Calculated properties

[HSE06//r2SCAN+rVV10] initially clean AlN(10-10) with 1.1 adsorbed HBr molecules per nm², 0.93 nm² cell: vacuum-referenced VBM of the slab's upper half = -6.74 eV, lowest empty level of the top half of the slab, measured from vacuum = -2.71 eV
[PBE0-D3(BJ)//ωB97X-D3(BJ)] dissociative (e,2e) reaction of gas-phase CH3CHF leading to neutral CH3CH and the F⁺ ion, parent molecule: 1-fluoroethyl radical (remark: not checked against measurements; a ground state's spin is unsure): minimum energy thermochemically required for the reaction at 0 K = 22.59 eV
[LAK on r2SCAN geometries] a-In-Ga-O (cation ratio In:Ga = 3:1), In atom (bonded to 5 O and 1 H; to 6 O without the defect; 1.94 Å from the defect) at an O vacancy holding one H (charge -1; as H on metal; the missing O was bonded to 1 In and 2 Ga; nearest metals Ga at 1.8 Å, In at 2.0 Å, Ga at 2.7 Å, Ga at 3.0 Å and Ga at 3.5 Å) (remark: such values missed their lab check, which had only other elements; a learned potential made the glass; it may ionize in a larger cell; metals trap two of the electrons, and in HSE06 such forms are almost never as stable as charge +1): QCC C_Q for In-115 = -118 MHz
[rev-vdW-DF2] dissociation of adsorbed SiClI2 into SiI2* and Cl* on Si-terminated CoSi2(111) (remark: not checked against measurements): reaction energy E_rxn, non-interacting separate adsorbates = -0.02 eV